First-principles data

r²SCAN predicts that monoclinic GaLuY3B3 (Cm, #8) (remark: doubtful: the cell and its end members may not have kept one structure) has a formation energy referenced to the Cm phases of Y3LuB4 and Y3LuGa4 of 188.2 meV per atom.